According to DFT-PBEsol, ordered In0.5Al0.5N [P3m1] (+1.6% equibiaxial strain in (0001)) has a cell length a of 3.360 Å, a lattice parameter c of 5.403 Å, a mass per unit volume of 5.338 g cm⁻³, an average nearest-neighbour interatomic distance of 1.965 Å, a minimum distance from In to its nearest neighbors of 2.107 Å and a largest In–ligand distance in the first coordination shell of 2.184 Å.

According to rSCAN, PbTiS3 [P4mm] (remark: doubtful: it includes the strain energy of another functional's geometry) has a ΔEf of -1.06 eV atom⁻¹.

At the DFT-PBEsol level, tetragonal LiInO2 (+1% equibiaxial strain in (001)) shows a reciprocal of the direction-averaged inverse hole effective mass of 1.196 m₀, an energy difference ΔE with respect to the unstrained lattice of 1.384 meV per atom and an average in-plane stress (tensile positive) of 2.151 GPa.

At the DFT-PBEsol level, Au (under an applied pressure of 12 GPa) shows a cell length a of 4.004 Å, a mass per unit volume of 20.38 g cm⁻³, an average nearest-neighbour interatomic distance of 2.831 Å, a minimum distance from Au to its nearest neighbors of 2.831 Å, a largest Au–ligand distance in the first coordination shell of 2.831 Å and a relative change in volume ΔV/V0 of -5.601 %. In the lab, Au (Fm-3m) at ambient pressure shows a density of 19.3 g/cm³ (pure). In the lab, Au (fcc, Fm-3m) at ambient pressure shows a = 4.08 Å.

According to DFT-PBEsol, TaWTiRu [F-43m] has a near-Fermi-level density of states (DOS, window half-width ≈ 0.2 eV) of 0.544 states/eV per atom, a mean carrier speed at the Fermi energy of 4.725 10⁵ m/s, a G_Hill of 84.70 GPa, a VRH-averaged elastic modulus E of 228.1 GPa, a c11 of 387.3 GPa and a c12 of 177.8 GPa.

At the DFT-PBEsol level, Cu2InScO4 [R-3m] shows a c33 of 365.1 GPa, a c44 of 18.50 GPa, a Hill-averaged Poisson ratio of 0.366, a polycrystalline longitudinal sound velocity of 5.957 km/s, a transverse elastic wave velocity in the polycrystal of 2.737 km/s and a Debye temperature from elastic constants of 389.2 K.

According to DFT-r2SCAN, CuRu3Al2 [P-3m1] has a c-axis resistivity scaling figure of merit (ρ0λ) of 9.597 10⁻¹⁶ Ω m².

According to DFT (LDA), Ir2CuAl [P4/mmm] has a near-Fermi-level density of states (DOS, window half-width ≈ 0.2 eV) of 0.926 states/eV per atom, a mean carrier speed at the Fermi energy of 3.122 10⁵ m/s, a G_Hill of 111.3 GPa, a VRH-averaged elastic modulus E of 293.8 GPa, a c11 of 458.2 GPa and a c12 of 134.5 GPa.

At the MACE-MPA-0 (machine-learned potential) level, Mo3Ag [Pm-3n] shows an atomic volume of 16.0 Å3/atom.

According to DFT-PBEsol, galena (PbS) [Fm-3m] (under an applied pressure of 3 GPa) (remark: doubtful: the gap is so narrow that the bands may be crossed or inverted) has a calculated lowest direct band-gap energy E_dir of 0.110 eV. In the lab, PbS (rocksalt, Fm-3m) at ambient pressure shows a smallest direct gap of 0.41 eV (300 K, direct).

According to EAM (force field), TaTiMo2 [Fm-3m] has a bulk modulus K of 204 GPa.

According to DFT-PBEsol, In2PN [R3m] has a ΔEf of 0.06 eV atom⁻¹.

At the PBEsol on HSE06 bands + spin-orbit coupling level, w-BAs (remark: doubtful) shows an orientation-averaged mobility of holes at 300 K of 5644 cm²/Vs and a hole drift mobility μp (⊥ c, T = 300 K) of 6864 cm²/Vs.

According to DFT-PBEsol, calcite (CaCO3) ([0001] axis strained uniaxially by +3%) has a lowest ω_opt(Γ) (< 0 if imaginary) of 92.98 cm^-1, a direction-averaged lattice contribution to the thermal conductivity at 300 K of 2.937 W/mK, a κL perpendicular to c at 300 K of 2.914 W/mK, a c-axis phonon thermal conductivity κph at T = 300 K of 2.983 W/mK and a lattice thermal conductivity (κxx + κyy + κzz)/3 at 300 K with one isotope per element of 2.949 W/mK. In experiments on unstrained CaCO3 (R-3c), the thermal conductivity is 0.046 W/(cm K), or 4.6 W/(m K) (single crystal, in the basal plane, at 273 or 293 K). In experiments on unstrained CaCO3 (calcite, R-3c), the thermal conductivity is 3.57 W/(m K) and the thermal conductivity is 5.4 W/(m K) (single crystal, along c, 273 K).

According to DFT-PBEsol, AgCNi3 [Pm-3m] (same cell size and shape as MgCNi3) has a net magnetization of 0.10 Bohr magnetons per atom.

At the SevenNet-0 (machine-learned potential) level, TiNb2CN2 [P-6m2] shows a lowest ω_opt(Γ) (< 0 if imaginary) of 117.0 cm^-1.